Simulation summary

Tl₃USb₃S₈ (#166), neutral Tl vacancy, Tl-rich limit; r2SCAN+rVV10 (remark: Another defect let the crystal relax to a form that is 4 meV per atom lower, so the crystal is unstable at 0 K); unrelaxed formation energy 1.10 eV; change of net moment 1 μB
SrNb₈O₁₄ (#55), neutral O vacancy, Wyckoff position 4h (0.23, 0.68, 0.5), in the O-rich limit; r²SCAN; unrelaxed formation energy 5.41 eV; change of net moment 0.0 μB
2H-MoSe₂ (#194), neutral Mo vacancy, Mo-rich limit; r2SCAN+rVV10; unrelaxed formation energy 6.26 eV; change of net moment 4 μB
tetragonal LaVO₄, neutral vanadium vacancy, V-rich limit; r²SCAN; unrelaxed formation energy 17.70 eV; change of net moment 1 μB